DFT results

Compound, Symmetry, System, Theory, Remark, Result
α-CdIn2Se4, -, -, r2SCAN, -, ε_elec from r2SCAN 6.75
MgAuAs, Cmcm, -, HSE06, -, volume per atom 24.7 Å³/atom
CaMnSn, "P4/nmm, tetragonal", -, HISS, -, computed HISS band gap 0.55 eV; computed HISS minimum direct gap minus fundamental gap 0.00 eV
LiTbMo2O8, "I-4, tetragonal", -, HSE06, 4f levels left out, computed E_gap 4.63 eV
Ti3Rh, "Pm-3n, cubic", -, r²SCAN+rVV10, -, volume per atom 15.6 Å³/atom
LiCuNb2O6, "R3, rhombohedral", -, HSE06, -, computed E_gap 2.38 eV
CsGeI2Br, "Pc, monoclinic", -, r²SCAN+rVV10, -, computed E_gap 0.89 eV
Ta2Ga6SnC, "R-3m, rhombohedral", -, PBEsol, -, ΔEf -0.17 eV atom⁻¹
LaCu3PO, "P4/nmm, tetragonal", -, r²SCAN+rVV10, -, ΔEf -1.32 eV atom⁻¹
ordered Mg0.5Cd0.5Pt, "P4/mmm, tetragonal", -, r2SCAN, -, magnetic moment per atom 0.00 μB/atom
RbKSe3, "Cmc21, orthorhombic", temperature: 300, Boltzmann equation in r²SCAN, -, BTE-calculated mean phonon thermal conductivity κph at 300 K using the r²SCAN functional 0.54 W m-1 K-1
La4N3, Pm-3m, -, anisotropic Eliashberg theory in PBEsol, -, anisotropic Eliashberg Tc 4.1 K
GeNF, "P213, cubic", -, r2SCAN, -, volume per atom 11.4 Å³/atom
Ir3ZnGa2, "P4/mmm, tetragonal", -, r2SCAN, -, volume per atom 13.7 Å³/atom
LiNiAl2, Fm-3m, -, "phonons alone in PBEsol, at 300 K", -, 300 K mean free path of conduction electrons 21.5 nm
AlB2-type BaGa2, "P6/mmm, hexagonal", -, r2SCAN, -, density 5.31 g/cm3; energy above the lowest-energy combination of other phases -52 meV/atom; cohesive energy Ec 3.15 eV atom⁻¹; DOS at the Fermi level 0.61 per eV per atom